Simulation summary

| Formula | Symmetry | System | Theory | Remark | Result |
|---|---|---|---|---|---|
| CaSnSe2 | P4/mmm, No. 123 | - | optB88-vdW | - | volume 27 Å³/atom |
| Mg2Cd3SSe4 | R3m, No. 160 | - | PBEsol | - | hole mass (harmonic mean over directions) 0.320 m_e; shear modulus (Hill average) 15.59 GPa; Young's modulus (Hill average) 42.47 GPa; elastic constant C11 77.67 GPa; elastic constant C12 41.13 GPa |
| NbZn2Ag | P4/mmm, No. 123 | - | PBEsol | - | elastic constant C13 113.7 GPa; elastic constant C33 164.9 GPa; elastic constant C44 88.02 GPa; Drude plasma energy (mean over directions) 5.707 eV; Drude plasma energy (in the basal plane) 6.221 eV; Drude plasma energy (along c) 4.505 eV |
| HfZrCu | I4mm, No. 107 | - | r2SCAN | - | energy of formation -0.1 eV/atom |
| CaCd2ZnO4 | Imma, No. 74 | - | r2SCAN | - | calculated band gap 1.1 eV |
| B4PAs2Sb | Pmm2, No. 25 | (100) plane strained biaxially by +1% | GFN1-xTB (tight binding) | - | energy relative to the unstrained cell 2.987 meV/atom; mean in-plane stress, positive in tension 3.450 GPa |
| RhIn2 | Cmc21, No. 36 | [001] axis strained uniaxially by -3% | HSE06 | - | lowest optical phonon at the zone centre (negative if imaginary) 31.33 cm⁻¹ |
| Y2Sc2CAs2 | I4/mmm | - | OFR2 | doubtful: it includes the strain energy of another functional's geometry | energy of formation -1.2 eV/atom |
| tricalcium tungstate | P21/c, No. 14 | strained +2.25% in shear between [100] and [010] | r2SCAN | - | mean distance to the nearest neighbour 2.037 Å; shortest distance from Ca to its first shell of neighbours 2.243 Å; longest distance from Ca to its first shell of neighbours 2.769 Å |
| Ga2AlPAs2 | Cm | - | r2SCAN | - | volume 22 Å³/atom |
| sulphur hexafluoride | Im-3m, No. 229 | at a pressure of 8 GPa | r2SCAN+D3(BJ) | without LO-TO splitting | top optical phonon 907 cm-1 |
| Sr3NF3 | P21/m, No. 11 | - | HSE06 | - | lowest optical phonon at the zone centre (negative if imaginary) 58.84 cm⁻¹ |
| Al2BP3 | P3m1 | +3% uniaxial strain along [0001] | r2SCAN | - | energy relative to the unstrained cell 10.77 meV/atom; uniaxial stress, positive in tension 6.555 GPa |
| MgGa2 | Fd-3m, No. 227 | - | r2SCAN+D3(BJ) | - | density of states within about 0.2 eV of the Fermi level 0.324 states/eV per atom |
| Hf5AlN4 | I4/m | at 6 GPa | HSE06 | - | volume 13 Å³/atom |
| Ga4BSb5 | I-4, No. 82 | - | PET-MAD-S 1.6 (machine-learned potential) | - | elastic constant C44 48.96 GPa; Poisson's ratio (Hill average) 0.227; Vickers hardness (empirical estimate) 5.776 GPa; longitudinal speed of sound in a polycrystal 4.364 km/s; transverse speed of sound in a polycrystal 2.594 km/s; elastic Debye temperature 287.8 K |
| Hg2SnSiSb4 | I-4, No. 82 | - | PBEsol | without LO-TO splitting | top optical phonon 311 cm-1 |
| Y2BiO2 | I4/mmm, No. 139 | biaxially strained by +2.4% in the (100) plane, cell otherwise fixed | SevenNet-l3i5 (machine-learned potential) | - | lowest optical phonon at the zone centre (negative if imaginary) 48.53 cm⁻¹ |
| MgTa2Ti | P4/mmm | - | HSE06 | without LO-TO splitting | top optical phonon 261 cm-1 |
| Eu3Bi2 | P-3m1, No. 164 | - | HSE06 | - | net moment 4.2 μB/atom |
| Nb3Te2 | I4/mmm | - | HSE06+D3(BJ) | - | density of states within about 0.2 eV of the Fermi level 0.411 states/eV per atom; shear modulus (Hill average) 57.83 GPa; Young's modulus (Hill average) 145.1 GPa; elastic constant C11 272.0 GPa; elastic constant C12 90.42 GPa; elastic constant C13 37.89 GPa |
| Ba2Al7Ge | P-4m2, No. 115 | - | r2SCAN+SOC | - | volume 24 Å³/atom |
| Mg3Nb2 | R-3m, No. 166 | - | HSE06 | - | calculated band gap 0.0 eV |
| PtAl7 | Fm-3m, No. 225 | - | PET-OMat-S (machine-learned potential) | - | shear modulus (Hill average) 33.03 GPa; Young's modulus (Hill average) 87.52 GPa; elastic constant C11 153.7 GPa; elastic constant C12 48.05 GPa; elastic constant C44 23.89 GPa; Poisson's ratio (Hill average) 0.325 |